Simulation summary

ordered Sn0.75Ge0.25 (No. 115), -0.8% (001) biaxial strain; PW91; density of electronic states g(E) within roughly 0.2 eV on either side of the Fermi level 0.092 states/eV per atom; E_strained − E_unstrained 0.856 meV atom⁻¹; direction-averaged in-plane stress σ_ip (positive for tension) -0.520 GPa
titania (TiO2) (No. 20); PET-OMAD-S (machine-learned potential) (remark: without LO-TO splitting); maximum zone-center phonon frequency (no LO-TO splitting) 996 1/cm; vs measured: TiO2 (rutile, P42/mnm): highest zone-centre phonon = 24.78 THz (B2g mode, Raman scattering)